Crystal, Symmetry, System, Theory, "Static ω_min in the supercell (SCPH, ML potential, T = 700 K) [1/cm]", SCPH static frequency of the lowest cell-doubling phonon at 700 K with an MLIP [1/cm], Static frequency of the lowest Γ-point optical phonon at 700 K from SCPH with a machine-learned potential [1/cm], "Anharmonicity measure σ^A at 700 K (SCPH, MLIP)", Mean atomic volume at 700 K by SCPH with a machine-learned force field (MLFF) [Å³ per atom], "Vibrational free energy F_vib at T = 700 K (SCPH, ML potential) [meV atom⁻¹]"
tetragonal Ni6Be3Si, "P4/mmm, No. 123", temperature: 700, "PET-MAD, anharmonic (SCPH) (on a structure that the potential relaxed and DFT didn't)", 47, 47, 91, 0.28, 9.62, -103.7